Calculations on hexagonal LaMg₂ (P6₃/mmc, no. 194) with DFT (r2SCAN) yield a smallest magnesium–magnesium separation d_min of 3.07 Å and a nearest-neighbour La–Mg distance of 3.61 Å.
Calculations on monoclinic C₈H₂₀I₄N₂Pb (P2₁/c, no. 14) with r2SCAN+rVV10 yield an electron mass parallel to the b-axis of 0.25 m₀ and an electron effective mass along the c axis of 0.25 m₀.
With DFT (r2SCAN), we obtain for trigonal SrHgZnF₆ (P3̄1c, no. 163) a me* of 0.68 m₀.
With hybrid DFT (HSE06), we obtain for monoclinic Na₂LiNpS₄ (P2/m, no. 10) a calculated bandgap of 1.76 eV.
Calculations on orthorhombic ScRuIn₂ (Cmcm, no. 63) with DFT (r2SCAN) yield an interband part of Im ε(ω) at a photon energy of 0.5 eV of 26, an interband part of Im ε(ω) at a photon energy of 0.75 eV of 29, an interband part of Im ε(ω) at a photon energy of 1 eV of 22, an interband part of Im ε(ω) at a photon energy of 1.25 eV of 20, an interband part of Im ε(ω) at a photon energy of 1.5 eV of 25 and an interband part of Im ε(ω) at a photon energy of 2 eV of 22.
Calculations on cubic NbMn₄Zn (F4̄3m, no. 216) with DFT (r2SCAN) yield a real part of the dielectric constant at a wavelength of 633 nm of -5.7 and an ε″(633 nm) of 35.
With DFT (r2SCAN), we obtain for orthorhombic Sr₄AgSn₃ (Pmm2, no. 25) a nearest-neighbour Ag–Sn distance of 2.81 Å, a smallest tin–tin separation d_min of 2.97 Å, a nearest-neighbour Sr–Ag distance of 3.41 Å and a nearest-neighbour Sr–Sn distance of 3.44 Å.
With DFT (r2SCAN), we obtain for orthorhombic YSc₂P₃ (Immm, no. 71) a L* value of 69, a CIE a* of 1, a CIELAB b* of 1 and a CIELAB chroma of 1.